Crystal; Symmetry; Theory; Bulk modulus B [GPa]
thallium telluride (Tl2Te5); I4/m, no. 87; GGA-PBEsol; 19